Computed values

Q: What does rev-vdW-DF2 give for a 5-layer stack of MoS2 in AbA CaC BcB CbC BcB stacking (sites labeled bottom to top, uppercase for anions and lowercase for cations) (remark: not checked against measurements)?
A: The interlayer gap d between layers 1 and 2 from the bottom, measured between facing atomic planes is 3.017 Å, the interlayer gap d between layers 2 and 3 from the bottom, measured between facing atomic planes is 3.017 Å, the interlayer gap d between layers 3 and 4 from the bottom, measured between facing atomic planes is 3.041 Å and the interlayer gap d between layers 4 and 5 from the bottom, measured between facing atomic planes is 3.042 Å.